elementary step CF3C(O)2CHC(O)O* + * → CF3C(O)2CHCO* + O* on Cu(111) by harmonic transition-state theory on r2SCAN+rVV10//rev-vdW-DF2 (remark: the same calculation in rev-vdW-DF2 missed its lab check on barriers) => log10 of the forward rate constant in s⁻¹ (200 °C) 4.2, log10 of the forward rate constant in s⁻¹ (300 °C) 5.9, log10 of the forward rate constant in s⁻¹ (400 °C) 7.0, log10 of the backward rate constant in s⁻¹ (300 °C, per site at unit coverages) 8.8
H2(ads) → 2 H(ads) on Mo(321) with 16.2 preadsorbed Si atoms per nm², A = 1.11 nm² by harmonic transition-state theory on RPBE//rev-vdW-DF2 => log10 of the forward rate constant in s⁻¹ (200 °C) 2.3, log10 of the forward rate constant in s⁻¹ (300 °C) 3.5, log10 of the forward rate constant in s⁻¹ (400 °C) 4.4, log10 of the backward rate constant in s⁻¹ (300 °C, per site at unit coverages) 5.1, log10 of the reaction probability per collision from the gas (300 °C) -9.0
unimolecular decomposition of CoI(CO)2(g) to Co(CO)2(g) and I(g) by PBE0-D3(BJ)//ωB97X-D3(BJ) (remark: not checked against measurements; the double hybrid and the other functionals disagree) => bond dissociation energy at 0 K 2.82 eV
H-covered AlN(0001), reaction NH3(g) + H* → NH2* + H2(g) (exchange with a surface group; the molecule's H atom bonds to the surface group's H atom, and the rest of the molecule stays on the surface) at a surface Al atom, H on three top atoms in four, 1.00 nm² cell by r2SCAN+rVV10 => Bader charge of the reacting Al atom at the transition state 2.49 e, Bader charge of the reacting N atom at the transition state -1.56 e
c-elemental silicon, Co_Si, 1×10²⁰ cm⁻³ of defects in the -1 charge state, neglecting phonon-carrier scattering by r2SCAN + T-matrix and Boltzmann transport (remark: this method missed its lab check on dopants that give free carriers; rough, as its electronic state depends on the k-points; its structure depends on the supercell's size) => mean phonon-defect scattering rate from the force-constant change alone (1 THz) 1.3 ns⁻¹, mean phonon-defect scattering rate from the force-constant change alone (1.5 THz) 10 ns⁻¹, mean phonon-defect scattering rate from the force-constant change alone (2 THz) 81 ns⁻¹, mean phonon-defect scattering rate from the force-constant change alone (3 THz) 200 ns⁻¹, mean phonon-defect scattering rate from the force-constant change alone (4 THz) 100 ns⁻¹, mean phonon-defect scattering rate from the force-constant change alone (6 THz) 83 ns⁻¹
CoSi2(111)/3C-SiC(111) coincidence interface (Si/Si termination) containing interstitial O, site of lowest segregation energy, one solute atom per 1.10 nm², near-coincidence match of 9:13 surface cells, in-plane rotation 13.9°, misfit accommodated by straining SiC 1.5% and 1.5% by DFT (r2SCAN) (remark: an idealized interface, with no sites tried inside the SiC) => shortest O-Si distance from the solute 1.63 Å, shortest O-Co distance from the solute 2.01 Å, Bader charge of the O solute -1.66 e, Hirshfeld magnetic moment of the O solute 0.00 μB, Voronoi volume of the O solute 11.6 Å³
amorphous InGaZnO4, Zn atom (neighbours O at 1.97, 2.05 and 2.18 Å; H at 1.72 and 1.77 Å; nearest metal Zn at 2.69 Å; 1.7 Å from the defect) at an O vacancy holding two H (charge 0; as two H on metals; the missing O was bonded to 1 Ga and 3 Zn; nearest metals Zn at 1.7 Å, Zn at 1.9 Å, Zn at 2.5 Å, Ga at 3.1 Å and In at 3.4 Å) by LAK on r2SCAN geometries (remark: such values missed their lab check; a learned potential made the glass; the sign means little, as η is near 1) => quadrupole coupling C_Q of ⁶⁷Zn -11.3 MHz, field-gradient asymmetry η 0.98
gaseous WCl(NH2), name: amidochlorotungsten by B2GP-PLYP-D3(BJ)//ωB97X-D3(BJ) (remark: a ground state's spin is unsure) => electronic energy of the triplet relative to the quintet 0.21 eV